First-principles data

Task: estimate the LAK on r2SCAN geometries result for a Ga atom (bonded to 4 O; to 5 O without the defect; 3.24 Å from the defect) at an O vacancy holding one H (charge -1; as H on metal; the missing O was bonded to 2 In and 2 Ga; nearest metals In at 1.9 Å, Ga at 2.1 Å, In at 2.2 Å, Ga at 2.3 Å and Ga at 3.4 Å) in amorphous ternary oxide containing indium and gallium in a mole ratio of 2 to 1 (remark: such values missed their lab check; a learned potential made the glass; it may ionize in a larger cell; metals trap two of the electrons, and in HSE06 such forms are almost never as stable as charge +1; includes a lasting rearrangement of the glass).
Answer: quadrupole coupling C_Q of ⁷¹Ga -11.9 MHz

Task: estimate the HSE06 on r2SCAN geometries result for a Ga atom (bonded to 4 O; 3.72 Å from the defect) at an O vacancy holding one H (charge +1; as H on metal; the missing O was bonded to 1 In, 1 Ga and 1 Zn; nearest metals Ga at 1.8 Å, Zn at 2.3 Å, In at 2.6 Å, Ga at 3.2 Å and Zn at 3.3 Å) in amorphous mixed oxide of indium, gallium and zinc in the atomic proportions 1:2:1 (remark: such values missed their lab check; a learned potential made the glass; the sign means little, as η is near 1).
Answer: quadrupole coupling C_Q of ⁷¹Ga 26.7 MHz